With HSE06, we obtain for C<sub>O</sub> in trigonal yttrium oxyfluoride (remark: further charges may be stable) a charge-state transition level (2+/4+) referenced to the VBM of 2.86 eV, a charge-state transition level (2+/4+) under the CBM of 3.78 eV, a charge-state transition level (+/2+) referenced to the VBM of 3.32 eV, a charge-state transition level (+/2+) under the CBM of 3.32 eV, a charge-state transition level (-/+) referenced to the VBM of 3.66 eV and a charge-state transition level (-/+) under the CBM of 2.98 eV. Calculations on the Ga<sub>In</sub>-Mo<sub>In</sub> associate in cubic indium oxide with PBE0 yield a charge-state transition level (2+/3+) referenced to the VBM of 2.04 eV and a charge-state transition level (+/2+) referenced to the VBM of 2.83 eV.